Simulation summary

Within r²SCAN, wurtzite Al0.75Sc0.25N with Y on 16.7% of the cation sites ((0001) film at +2% biaxial strain, one quasi-random Al28Sc12Y8N48 cell, single domain) (remark: not checked against measurements) is found to have an elastic constant C11 of 250 GPa, an elastic constant C12 of 129 GPa, an elastic constant C13 of 121 GPa, an elastic constant C33 of 169 GPa and an elastic constant C44 of 103 GPa.
Within r2SCAN+rVV10, ZrO₂ (polar orthorhombic, No. 29) doped with Ga and Ta on 12.5% and 12.5% of the cation sites respectively (mechanically free, single Zr₂₄Ga₄Ta₄O₆₄ SQS, monodomain, long axis as 1, polarization as 3, sign of P taken from the fluorite reference) (remark: not checked against measurements; linear only in small strains) is found to have an elastic constant C11 of 180 GPa, an elastic constant C22 of 293 GPa, an elastic constant C33 of 344 GPa, an elastic constant C23 of 83 GPa, an elastic constant C13 of 24 GPa and an elastic constant C12 of 26 GPa.
the polar o-phase of ZrO₂ (Pca2₁) ((011)-oriented film, ε = 0% (biaxial), monodomain, x1 along the long cell axis, x3 along P referenced to fluorite) was studied in r²SCAN (remark: not checked against measurements), where its elastic constant C11 equals 357 GPa, its elastic constant C22 equals 388 GPa, its elastic constant C33 equals 381 GPa, its elastic constant C23 equals 126 GPa, its elastic constant C13 equals 103 GPa and its elastic constant C12 equals 137 GPa.
Within PBEsol, polar orthorhombic (Pca21) ZrO2 with Co on 9.38% of the cation sites and compensating vacancies on 4.69% of the O sites (stress-free, one quasi-random Zr29Co3O61 cell, single domain, axis 1 the long one and 3 along the polarization as counted from fluorite) (remark: not checked against measurements; the gap is narrow, which makes responses unsure) is found to have an elastic constant C11 of 313 GPa, an elastic constant C22 of 333 GPa, an elastic constant C33 of 337 GPa, an elastic constant C23 of 133 GPa, an elastic constant C13 of 118 GPa and an elastic constant C12 of 139 GPa.
Within PBEsol, ZrO₂ (polar orthorhombic Pca2₁) doped with Sc on 6.25% of the cation sublattice and charge-balanced by vacancies on 1.56% of O sites ((001) thin film under -3% epitaxial strain, equal biaxial, one Zr₃₀Sc₂O₆₃ SQS supercell, single-domain, Cartesian 1 along the longest lattice vector of the polar cell, 3 along +P with fluorite as the zero of polarization) (remark: not checked against measurements) is found to have an elastic constant C11 of 431 GPa, an elastic constant C22 of 372 GPa, an elastic constant C33 of 411 GPa, an elastic constant C23 of 158 GPa, an elastic constant C13 of 143 GPa and an elastic constant C12 of 214 GPa.
Ga-Y co-doped wurtzite AlN with 16.7% Ga and 16.7% Y on the cation sites (cell and ions relaxed to zero stress, one Al₃₂Ga₈Y₈N₄₈ SQS cell, single ferroelectric domain) was studied in LDA (remark: not checked against measurements), where its elastic constant C11 equals 303 GPa, its elastic constant C12 equals 142 GPa, its elastic constant C13 equals 121 GPa, its elastic constant C33 equals 284 GPa and its elastic constant C44 equals 87 GPa.
Within PBEsol, wurtzite Al₀.₆₇Sc₀.₃₃N alloyed with Be at 4.17% of the metal sites and O at 4.17% of the non-metal sites (cell and ions relaxed to zero stress, one Al₃₀Sc₁₆Be₂N₄₆O₂ SQS cell, single ferroelectric domain) (remark: not checked against measurements) is found to have an elastic constant C11 of 279 GPa, an elastic constant C12 of 139 GPa, an elastic constant C13 of 124 GPa, an elastic constant C33 of 178 GPa and an elastic constant C44 of 95 GPa.
wurtzite Al0.67Sc0.33N with Ca on 4.17% of the cation sites and Si on 4.17% of the cation sites (stress-free, one quasi-random Al28Sc16Si2Ca2N48 cell, single domain) was studied in HSE06 (remark: not checked against measurements), where its elastic constant C11 equals 293 GPa, its elastic constant C12 equals 142 GPa, its elastic constant C13 equals 131 GPa, its elastic constant C33 equals 207 GPa and its elastic constant C44 equals 96 GPa.
polar orthorhombic (Pca21) Hf0.5Zr0.5O2 with Dy on 18.8% of the cation sites and compensating vacancies on 4.69% of the O sites (stress-free, one quasi-random Hf13Zr13Dy6O61 cell, single domain, axis 1 the long one and 3 along the polarization as counted from fluorite) was studied in HSE06 (remark: not checked against measurements; the polar phase is strongly distorted; a more distorted form of the stress-free polar phase is lower), where its elastic constant C11 equals 314 GPa, its elastic constant C22 equals 378 GPa, its elastic constant C33 equals 372 GPa, its elastic constant C23 equals 129 GPa, its elastic constant C13 equals 97 GPa and its elastic constant C12 equals 126 GPa.
Within r2SCAN+rVV10, wurtzite GaN with Ge on 6.25% of the cation sites and compensating vacancies on 2.08% of the cation sites (stress-free, one quasi-random Ga44Ge3N48 cell, single domain) (remark: not checked against measurements) is found to have an elastic constant C11 of 350 GPa, an elastic constant C12 of 130 GPa, an elastic constant C13 of 94 GPa, an elastic constant C33 of 387 GPa and an elastic constant C44 of 94 GPa.
ZrO₂ (polar orthorhombic, No. 29) doped with Y and Nb on 6.25% and 6.25% of the cation sites respectively ((001) thin film under 0% epitaxial strain, equal biaxial, one Zr₂₈Y₂Nb₂O₆₄ SQS supercell, single-domain, Cartesian 1 along the longest lattice vector of the polar cell, 3 along +P with fluorite as the zero of polarization) was studied in PBEsol (remark: not checked against measurements), where its elastic constant C11 equals 349 GPa, its elastic constant C22 equals 367 GPa, its elastic constant C33 equals 355 GPa, its elastic constant C23 equals 123 GPa, its elastic constant C13 equals 108 GPa and its elastic constant C12 equals 139 GPa.
Within r²SCAN, ZrO₂ (polar orthorhombic, Pca2_1) co-doped with Y on 6.25% and Gd on 6.25% of cation sites, with charge-compensating vacancies on 3.12% of the O sublattice (mechanically free, single Zr₂₈Y₂Gd₂O₆₂ SQS, monodomain, long axis as 1, polarization as 3, sign of P taken from the fluorite reference) (remark: not checked against measurements; a more distorted form of the stress-free polar phase is lower) is found to have an elastic constant C11 of 323 GPa, an elastic constant C22 of 359 GPa, an elastic constant C33 of 373 GPa, an elastic constant C23 of 131 GPa, an elastic constant C13 of 111 GPa and an elastic constant C12 of 133 GPa.
Within HSE06, ZrO₂ (polar orthorhombic, Pca2_1) co-doped with Al on 12.5% and Ge on 6.25% of cation sites, with charge-compensating vacancies on 3.12% of the O sublattice (mechanically free, single Zr₂₆Al₄Ge₂O₆₂ SQS, monodomain, long axis as 1, polarization as 3, sign of P taken from the fluorite reference) (remark: not checked against measurements; the polar phase is strongly distorted) is found to have an elastic constant C11 of 205 GPa, an elastic constant C22 of 334 GPa, an elastic constant C33 of 284 GPa, an elastic constant C23 of 109 GPa, an elastic constant C13 of 30 GPa and an elastic constant C12 of 92 GPa.
Within r²SCAN, HfO₂ (polar orthorhombic, Pca2_1) co-doped with La on 6.25% and Ce on 3.12% of cation sites, with charge-compensating vacancies on 1.56% of the O sublattice (mechanically free, single Hf₂₉La₂CeO₆₃ SQS, monodomain, long axis as 1, polarization as 3, sign of P taken from the fluorite reference) (remark: not checked against measurements) is found to have an elastic constant C11 of 338 GPa, an elastic constant C22 of 372 GPa, an elastic constant C33 of 378 GPa, an elastic constant C23 of 128 GPa, an elastic constant C13 of 105 GPa and an elastic constant C12 of 130 GPa.
Within LDA, Ca-Ti co-doped wurtzite AlN with 8.33% Ca and 8.33% Ti on the cation sites ((0001) film, -3% biaxial strain, one Al₄₀Ca₄Ti₄N₄₈ SQS, single-domain) (remark: not checked against measurements) is found to have an elastic constant C11 of 367 GPa, an elastic constant C12 of 176 GPa, an elastic constant C13 of 130 GPa, an elastic constant C33 of 362 GPa and an elastic constant C44 of 81 GPa.
Within LDA, Y-doped, O-deficient Pca2_1 Hf₀.₅Zr₀.₅O₂ with Y on 6.25% of cation sites and O vacancies on 1.56% (charge-compensating) plus 3.12% (uncompensated) of the O sites (mechanically free, single Hf₁₅Zr₁₅Y₂O₆₁ SQS, monodomain, long axis as 1, polarization as 3, sign of P taken from the fluorite reference) (remark: not checked against measurements) is found to have an elastic constant C11 of 376 GPa, an elastic constant C22 of 372 GPa, an elastic constant C33 of 350 GPa, an elastic constant C23 of 129 GPa, an elastic constant C13 of 131 GPa and an elastic constant C12 of 161 GPa.
polar orthorhombic (Pca21) HfO2 ((001) film at +3% biaxial strain, single domain, axis 1 the long one and 3 along the polarization as counted from fluorite) was studied in r2SCAN+rVV10 (remark: not checked against measurements), where its elastic constant C11 equals 168 GPa, its elastic constant C22 equals 366 GPa, its elastic constant C33 equals 350 GPa, its elastic constant C23 equals 100 GPa, its elastic constant C13 equals 40 GPa and its elastic constant C12 equals 32 GPa.
polar orthorhombic (Pca21) HfO2 with Cd on 3.12% of the cation sites and compensating vacancies on 1.56% of the O sites (stress-free, one quasi-random Hf31CdO63 cell, single domain, axis 1 the long one and 3 along the polarization as counted from fluorite) was studied in LDA (remark: not checked against measurements), where its elastic constant C11 equals 413 GPa, its elastic constant C22 equals 398 GPa, its elastic constant C33 equals 393 GPa, its elastic constant C23 equals 137 GPa, its elastic constant C13 equals 136 GPa and its elastic constant C12 equals 167 GPa.
Within HSE06, wurtzite GaN with compensating vacancies on 4.17% of the cation sites and compensating vacancies on 4.17% of the N sites (stress-free, Ga46N46 cell, single domain) is found to have an elastic constant C11 of 315 GPa, an elastic constant C12 of 114 GPa, an elastic constant C13 of 84 GPa, an elastic constant C33 of 329 GPa and an elastic constant C44 of 80 GPa.
Within r²SCAN, wurtzite ZnO with Mg on 16.7% of the cation sites (stress-free, one quasi-random Zn40Mg8O48 cell, single domain) (remark: not checked against measurements) is found to have an elastic constant C11 of 208 GPa, an elastic constant C12 of 124 GPa, an elastic constant C13 of 109 GPa, an elastic constant C33 of 210 GPa and an elastic constant C44 of 41 GPa.
polar orthorhombic (Pca21) ZrO2 with Cd on 9.38% of the cation sites and compensating vacancies on 4.69% of the O sites (stress-free, one quasi-random Zr29Cd3O61 cell, single domain, axis 1 the long one and 3 along the polarization as counted from fluorite) was studied in PBEsol (remark: not checked against measurements; the polar phase is strongly distorted), where its elastic constant C11 equals 277 GPa, its elastic constant C22 equals 352 GPa, its elastic constant C33 equals 352 GPa, its elastic constant C23 equals 133 GPa, its elastic constant C13 equals 103 GPa and its elastic constant C12 equals 125 GPa.
polar orthorhombic (Pca21) Hf0.5Zr0.5O2 with Yb on 12.5% of the cation sites and compensating vacancies on 3.12% of the O sites (stress-free, one quasi-random Hf14Zr14Yb4O62 cell, single domain, axis 1 the long one and 3 along the polarization as counted from fluorite) was studied in PBEsol (remark: not checked against measurements), where its elastic constant C11 equals 327 GPa, its elastic constant C22 equals 372 GPa, its elastic constant C33 equals 376 GPa, its elastic constant C23 equals 131 GPa, its elastic constant C13 equals 115 GPa and its elastic constant C12 equals 142 GPa.
Sr-Zr co-doped wurtzite AlN with 12.5% Sr and 12.5% Zr on the cation sites (cell and ions relaxed to zero stress, one Al₃₆Sr₆Zr₆N₄₈ SQS cell, single ferroelectric domain) was studied in r2SCAN+rVV10 (remark: not checked against measurements), where its elastic constant C11 equals 276 GPa, its elastic constant C12 equals 126 GPa, its elastic constant C13 equals 108 GPa, its elastic constant C33 equals 258 GPa and its elastic constant C44 equals 79 GPa.
wurtzite Al0.75Sc0.25N with La on 8.33% of the cation sites ((0001) film at +3% biaxial strain, one quasi-random Al32Sc12La4N48 cell, single domain) was studied in r2SCAN+rVV10 (remark: not checked against measurements), where its elastic constant C11 equals 242 GPa, its elastic constant C12 equals 116 GPa, its elastic constant C13 equals 118 GPa, its elastic constant C33 equals 178 GPa and its elastic constant C44 equals 97 GPa.